Within r2SCAN+rVV10//rev-vdW-DF2, CH3C(C)CHC(CH3)CHO adsorbed on Ru(10-11) (remark: the same calculation in rev-vdW-DF2 missed its lab check) is found to have an E$_f$ [CH$_4$(g)/H$_2$O(g)/H$_2$(g) reference] of 4.89 eV.
an interstitial N$_2$ molecule in amorphous In-Ga-Zn oxide (In:Ga:Zn = 3:1:2) (adjacent to a void, where the charge 0 state is an N$_2$ molecule with no metal bound to either N, Fermi energy at the conduction band edge, relative to gaseous N$_2$) was studied in HSE06 (remark: a learned potential made the glass; not checked against measurements; without dispersion; one site in one model), where its formation energy at charge 0 equals 0.91 eV.
Within RPBE//rev-vdW-DF2, AlH(MeCp) adsorbed on Al/Sc-terminated Al3Sc(111) (remark: the same calculation in rev-vdW-DF2 missed its lab check) is found to have an E$_{form}$ (ref. Al(s), CH$_4$(g), H$_2$(g)) of 6.62 eV.
Within RPBE//rev-vdW-DF2, CH$_3$NH adsorbed on TiN(100) exposing both N and Ti atoms (remark: the same calculation in rev-vdW-DF2 missed its lab check) is found to have an E$_f$ [CH$_4$(g)/NH$_3$(g)/H$_2$(g) reference] of 1.17 eV.
Within HISS, an interstitial O$_2$ molecule in amorphous In-Ga-Zn oxide (In:Ga:Zn = 4:2:3) (at a site beside a void where it rests at charge -1 as a superoxide ion, with O bonded to Zn at 2.10 Å, Zn at 2.17 Å, and O bonded to Zn at 2.05 Å, Zn at 2.48 Å, Fermi level at the conduction band minimum, against O2 gas) (remark: a learned potential made the glass; not checked against measurements, and a related check on crystals missed; without dispersion; one site in one model) is found to have a formation energy at charge -2 of -0.44 eV.
Within HSE06 (relaxed in HSE06), one added water molecule (whole or as two hydroxyls) in amorphous In-Ga-Zn oxide (In:Ga:Zn = 1:3:2) (at a site beside a void where it rests at charge 0 as two hydroxyls, with O bonded to Ga at 1.94 Å, In at 2.32 Å, and O bonded to Ga at 1.89 Å, In at 2.17 Å, Fermi level at the conduction band minimum, against water vapour) (remark: a learned potential made the glass; not checked against measurements, and a related check on crystals missed; without dispersion; one site in one model) is found to have a formation energy at charge 0 of -0.43 eV.
Within rev-vdW-DF2, CH3N(CH)CH2 adsorbed on Cu(111) (remark: this method missed its lab check) is found to have an E$_f$ [CH$_4$(g)/NH$_3$(g)/H$_2$(g) reference] of 4.17 eV.
Within RPBE//rev-vdW-DF2, cyclo[CCHCHCHCH](ads) on HfSi(210) (Si-terminated, axis convention b < c < a) (remark: the same calculation in rev-vdW-DF2 missed its lab check) is found to have a formation energy with CH$_4$(g) and H$_2$(g) as reference states of 6.30 eV.
Within RPBE//rev-vdW-DF2, the OCCHCO/Co(0001) adsorption system (remark: the same calculation in rev-vdW-DF2 missed its lab check) is found to have an E$_f$ [H$_2$O(g)/CH$_4$(g)/H$_2$(g) reference] of 5.92 eV.
Mo(CO)2 bound to the (001) face of β-Mo2N terminated by both molybdenum and nitrogen was studied in r2SCAN+rVV10//rev-vdW-DF2 (remark: the same calculation in rev-vdW-DF2 missed its lab check; the surface itself rearranges), where its energy of formation from Mo(s), CH$_4$(g), H$_2$O(g) and H$_2$(g) equals 2.87 eV.
Within optB88-vdW//rev-vdW-DF2, AlH(CH$_3$)$_2$Cl* on Al-terminated Al$_3$Ti(110) (remark: the same calculation in rev-vdW-DF2 missed its lab check) is found to have an energy of formation from Al(s), CH$_4$(g), HCl(g) and H$_2$(g) of -1.43 eV.
Within rev-vdW-DF2, CH$_3$C(N)NC(CH$_2$)CH$_2$ on Ni-terminated δ-Ni$_2$Si(100), axes b < a < c (remark: this method missed its lab check) is found to have an E$_f$ [CH$_4$(g)/NH$_3$(g)/H$_2$(g) reference] of 5.10 eV.
Within HISS, F on O's site in amorphous In-Ga-Zn oxide (In:Ga:Zn = 2:1:3) (at an O site originally bonded to Zn at 1.94 Å, Zn at 1.97 Å, In at 2.12 Å, In at 2.27 Å, Fermi level at the conduction band minimum, against ½F2 and ½O2) (remark: a learned potential made the glass; not checked against measurements; one site in one model; the ion has left its site, so it's more like an interstitial near a neutral vacancy) is found to have a formation energy at charge -1 of -0.09 eV.
Within rev-vdW-DF2, an adsorbed hydrogen atom on a rhodium (111) surface already bearing 1.3 acetylacetonate groups per square nanometer (1.57 nm² cell, acac: acetylacetonate) (remark: this method missed its lab check on clean surfaces) is found to have a formation energy referenced to gas-phase H$_2$ of -0.51 eV.
Within optB88-vdW//rev-vdW-DF2, OH_ad on the Si termination of tetragonal MoSi$_2$(112) already bearing O adatoms at an areal density of 12.1 nm⁻² (surface cell area 1.24 nm²) (remark: the same calculation in rev-vdW-DF2 missed its lab check on clean surfaces; the surface itself rearranges; the layer rearranges into a higher form than its reference, and a lower one may exist; the layer has a lower arrangement that the search missed; may include a further rebuilding of the surface) is found to have a formation energy with H$_2$O(g) and H$_2$(g) as reference states of -1.89 eV and an E$_{ads}$ − E$_{ads}$(clean surface), positive if weaker of -0.49 eV.
acac adsorbed on Pt(111) (acac: acetylacetonate) was studied in r2SCAN+rVV10//rev-vdW-DF2 (remark: the same calculation in rev-vdW-DF2 missed its lab check), where its E$_f$ [CH$_4$(g)/H$_2$O(g)/H$_2$(g) reference] equals 5.15 eV.
Within RPBE//rev-vdW-DF2, the CH$_3$N(CH)CH/Ir(111) adsorption system (remark: the same calculation in rev-vdW-DF2 missed its lab check) is found to have an E$_f$ [CH$_4$(g)/NH$_3$(g)/H$_2$(g) reference] of 3.78 eV.
CHNH adsorbed on Si-terminated TiSi(210) (axes b < c < a) was studied in optB88-vdW//rev-vdW-DF2 (remark: the same calculation in rev-vdW-DF2 missed its lab check), where its E$_f$ [CH$_4$(g)/NH$_3$(g)/H$_2$(g) reference] equals 1.06 eV.
Within HISS, N_O in a-In$_2$O$_3$ (site: O, original bonds: In 2.12/2.13/2.26/2.36 Å, Fermi level: CBM, reference states: ½N$_2$ and ½O$_2$) (remark: a learned potential made the glass; not checked against measurements, and a related check on crystals missed; one site in one model) is found to have a formation energy at charge +1 of 6.03 eV and a formation energy at charge -1 of 4.03 eV.
CH$_2$CH adsorbed on HfN(100) exposing both Hf and N atoms was studied in RPBE//rev-vdW-DF2 (remark: the same calculation in rev-vdW-DF2 missed its lab check; the program warned about an electronic state), where its formation energy with CH$_4$(g) and H$_2$(g) as reference states equals 2.59 eV.
interstitial O in amorphous Ga2O3 (at a site where it rests at charge 0 as a peroxide ion, with O bonded to Ga at 1.89 Å, Ga at 2.02 Å, and O bonded to Ga at 1.88 Å, Ga at 2.05 Å, Fermi level at the conduction band minimum, against ½O2) was studied in HISS (remark: a learned potential made the glass; not checked against measurements, and a related check on crystals missed; one site in one model), where its formation energy at charge 0 equals 1.47 eV and its formation energy at charge -2 equals -2.93 eV.
Within optB88-vdW//rev-vdW-DF2, CNH adsorbed on CoSi(100) exposing both Co and Si atoms (remark: the same calculation in rev-vdW-DF2 missed its lab check) is found to have an E$_f$ [CH$_4$(g)/NH$_3$(g)/H$_2$(g) reference] of 1.62 eV.
Ta(NH$_2$)I adsorbed on (10$\bar{1}$1)-oriented ε-TaN terminated by nitrogen atoms was studied in rev-vdW-DF2 (remark: this method missed its lab check), where its energy of formation from Ta(s), HI(g), NH$_3$(g) and H$_2$(g) equals -3.23 eV.
Within r²SCAN, fluorine substituting for oxygen in amorphous indium gallium oxide with In:Ga = 3:1 (at an O site with original bond lengths of 1.84 and 1.88 Å (Ga–O) and 2.18 Å (In–O), E$_F$ at the CBM, relative to ½F$_2$ and ½O$_2$) (remark: a learned potential made the glass; not checked against measurements; one site in one model; in a larger cell the conduction band may take its electrons) is found to have a formation energy at charge -1 of 1.21 eV.
Within r2SCAN+rVV10//rev-vdW-DF2, H atom adsorbed on Mo(110) at a Cl precoverage of 7.1 nm⁻² (surface cell area 1.12 nm²) (remark: the same calculation in rev-vdW-DF2 missed its lab check on clean surfaces) is found to have a formation energy referenced to gas-phase H$_2$ of -0.34 eV and an E$_{ads}$ − E$_{ads}$(clean surface), positive if weaker of 0.47 eV.
Within HSE06, a single O$_2$ molecule in an interstitial position in low-density (5.24 g/cm³) amorphous InGaZnO$_4$ (void-adjacent site where it sits as triplet O$_2$ in charge state 0, neither O bonded to a metal, E$_F$ at the CBM, relative to O$_2$ gas) (remark: a learned potential made the glass; not checked against measurements, and a related check on crystals missed; without dispersion; one site in one model; includes a lasting rearrangement of the glass) is found to have a formation energy at charge -1 of -0.33 eV and a formation energy at charge -2 of -1.28 eV.
interstitial H near the interfaces of the HfO$_2$/SiO$_2$/Si(001) structure (1.0 Å into the Si from interface 1, the upper (001) face of Si against SiO2, bonded to 2 Si at charge +1, bonded to 1 Si at charge -1, Fermi level at the VBM of Si, against H2 molecules) was studied in r²SCAN (remark: one site in one model; probably a metastable form; not checked against measurements), where its formation energy of the defect with charge q = 0 equals 1.51 eV.
N on O's site in amorphous In-Ga-Zn oxide (In:Ga:Zn = 1:4:1) (at an O site originally bonded to Ga at 1.88 Å, Ga at 1.89 Å, Ga at 2.00 Å, Fermi level at the conduction band minimum, against ½N2 and ½O2) was studied in HSE06 (relaxed in HSE06) (remark: a learned potential made the glass; not checked against measurements, and a related check on crystals missed; one site in one model; may include the glass's own relaxation; includes a lasting rearrangement of the glass), where its formation energy at charge +1 equals 6.33 eV.
Within DD-PBE0, an interstitial N$_2$ molecule in amorphous In-Ga-Zn oxide (In:Ga:Zn = 4:1:1) (adjacent to a void, where the charge 0 state is an N$_2$ molecule with no metal bound to either N, Fermi energy at the conduction band edge, relative to gaseous N$_2$) (remark: a learned potential made the glass; not checked against measurements; without dispersion; one site in one model) is found to have a formation energy at charge 0 of 1.46 eV.
Within HSE06, oxygen vacancy (V_O) in amorphous indium gallium oxide with In:Ga = 1:2 (O coordination 2 In + 1 Ga, mean of 5 sites, Fermi level at E$_C$, versus ½O$_2$) (remark: a learned potential made the glass; not checked against measurements) is found to have a formation energy at charge +2 of 4.27 eV.
Within HSE06, an O vacancy near the SiO$_2$/4H-SiC(11$\bar{2}$0) interface (0.6 Å into the amorphous SiO2 from interface 2, at a site bonded to 1 C + 1 Si, Fermi level at the VBM of 4H-SiC, against O2 molecules) (remark: one site in one model; not checked against measurements) is found to have a formation energy of the defect with charge q = +2 of 2.26 eV, a formation energy of the defect with charge q = +1 of 1.95 eV and a formation energy of the defect with charge q = 0 of 3.05 eV.
Within r2SCAN+rVV10//rev-vdW-DF2, cyclo[C(CH2CH3)(SiCl)CHCHCHCH] adsorbed on Ni/Si-terminated NiSi(010) (axes b < a < c) (remark: the same calculation in rev-vdW-DF2 missed its lab check) is found to have a formation energy referenced to gas-phase CH$_4$, SiH$_4$, HCl and H$_2$ of 4.37 eV.